Simulation summary

A substitutional ruthenium impurity at the lithium site (RuLi) in ferroelectric LiTaO₃ (R3c) was studied in DD-RSH-CAM, where its emission FWHM at 300 K for electron capture in charge state +3 equals 0.71 eV.

Within DFT-HSE06, a substitutional indium impurity at the germanium site (InGe) in cristobalite-like GeSe₂ (I4̄2d) (remark: a lower state may be missing; a charge may not be stable; not checked against measurements) is found to have an emission FWHM at 300 K for electron capture in charge state 0 of 0.29 eV.

A substitutional silver impurity at the germanium site (AgGe) in GeSi₃ (P4̄m2) (alloy with an ordered atomic arrangement) was studied in DFT-HSE06 (remark: this method missed its lab check on levels), where its FWHM at 300 K of the luminescence from hole capture by a centre of charge -1 equals 0.20 eV.

Within DFT-HSE06, a substitutional arsenic impurity at the oxygen site (AsO) in alpha-Al₂O₃ (remark: not checked against measurements) is found to have a FWHM at 300 K of the luminescence from hole capture by a centre of charge -1 of 0.77 eV.